DFT results

At the r2SCAN+SOC level, Hf$_{2}$ZnIn (space group P4/mmm, no. 123) (remark: doubtful: it includes the strain energy of another functional's geometry) shows a heat of formation of -0.21 eV per atom.

At the HSE06+D3(BJ) level, TaSnSe$_{4}$ (space group C2/m, no. 12) (remark: doubtful: it includes the strain energy of another functional's geometry) shows a heat of formation of -0.60 eV per atom.

At the HSE06 level, a neutral N vacancy (V$_{\mathrm{N}}$) in TaMo$_{2}$CN$_{2}$ (space group P$\bar{6}$m2, no. 187) (24-atom cell, from the pure elements) (remark: doubtful: it includes the strain energy of another functional's geometry) shows an E$_{form}$ of 3.54 eV.

At the r2SCAN+SOC level, Zn substituting for Cu (site 2 of 5) in SrZrCu10 (space group Pmmm) (1 in 20) shows a substitutional energy of -0.30 eV.

According to vdW-DF, a neutral Li interstitial (Li$_{\mathrm{i}}$) in RbNaPtAs$_{2}$ (space group C2/c, no. 15) (30-atom cell, from the pure elements) (remark: doubtful: it includes the strain energy of another functional's geometry) has an E$_{form}$ of 0.71 eV.

According to PET-MAD-S 1.6 (machine-learned potential), a neutral Sr vacancy (V$_{\mathrm{Sr}}$) (next to 4 As, 2 P and 8 Pd) in Sr$_{2}$Pd$_{3}$AsP$_{2}$ (space group Immm, no. 71) (32-atom cell, from the pure elements) has an E$_{form}$ of 3.81 eV.

According to PBEsol, a Fe$_{2}$RhAu(100) slab (space group I4/mmm, no. 139) (7.6 Å film) has an electron work function of 4.86 eV.

At the r2SCAN+D3(BJ) level, a 2D sheet of ZrPt$_{4}$S$_{5}$Se$_{5}$ (space group Cm, no. 8) (2 layers) shows a conduction-band effective mass of 0.75 m_0.